Simulation summary

At the r2SCAN+rVV10 level, a surface Cu atom (bonded to 9 Cu, and to Cl of the adsorbate; 0.1 Å above the adsorbate-free surface's top heavy atom; one of 3 alike) beside intact adsorbed TaCl5 on bare Cu(111) surface (coverage 1.14 per nm²) shows a minimum bond distance r_min(Cu–Cu) of 2.52 Å, a d_max(Cu–Cu) of 2.55 Å and a surface–adsorbate Cu–Cl bond length of 2.42 Å.